Simulation summary

Task: estimate the r²SCAN+rVV10 result for the α-Al2O3(0001)-supported Mg_3 cluster (bare support) (lowest-energy 2D structure, lying flat).
Answer: min. d(Mg–Mg), intracluster 3.12 angstrom, shortest distance to a surface O atom 2.03 angstrom, Bader charge transfer from the cluster to the support (positive when the cluster loses electrons) 4.15 e, net spin magnetization of the cluster by Hirshfeld partitioning 0.0 μB and metal–support adhesion energy of the whole cluster, with the free cluster held in its adsorbed shape (positive if bound) 5.26 eV

Task: estimate the r²SCAN+rVV10 result for Mg4/W(110) (most stable three-dimensional or standing geometry).
Answer: min. d(Mg–Mg), intracluster 3.03 angstrom, shortest distance to a surface W atom 2.79 angstrom, Bader charge transfer from the cluster to the support (positive when the cluster loses electrons) 3.10 e, net spin magnetization of the cluster by Hirshfeld partitioning 0.0 μB and metal–support adhesion energy of the whole cluster, with the free cluster held in its adsorbed shape (positive if bound) 6.50 eV